First-principles data

According to GGA-PBEsol, polar o-HfO2 with 6.25% of the cations replaced by Gd and 1.56% of the O sites left vacant as compensation ((001) film at -1% biaxial strain, one quasi-random Hf30Gd2O63 cell, uniform polarization reversal with the polar and spacer layers swapping roles) (remark: the same calculation in r2SCAN+rVV10 missed its lab check; real films switch at far lower fields) has an E_c,int from the path's maximum slope, forward direction of 14.0 MV/cm and an ideal coercive field from the steepest point of the switching energy profile, backward of 9.3 MV/cm.